DFT results

Calculations on orthorhombic Ag3NbS2Se2 (No. 35) with RS-DDH yield a calculated bandgap of 2.60 eV.
Calculations on tetragonal CrN4Ti4 (No. 87) ((001)-plane biaxial strain: +1.2%) with HISS yield a calculated bandgap of 0.00 eV.
With TPSS, we obtain for WPd3 (P4/mmm) a calculated bandgap of 0.00 eV.
Calculations on Cu3Au-type Cu3Pd with LDA yield a calculated bandgap of 0.00 eV. Experimentally, Cu3Pd (Fm-3m) has a band gap of 0 eV (a metal, no gap).
With LDA+U, we obtain for triclinic CrF6Ge2 (No. 2) a calculated bandgap of 1.99 eV.
With LDA, we obtain for orthorhombic Bi4CaCs4Mg2Sr (No. 40) a calculated bandgap of 0.52 eV.
Calculations on Zn2AlNSe2 (Cmc21) with HSE yield a calculated bandgap of 2.84 eV.
Calculations on rhombohedral B2O6SnV (No. 148) (uniaxial strain ∥ [0001]: -2.4%, transverse dimensions constant) with GGA-PBEsol yield a calculated bandgap of 0.00 eV.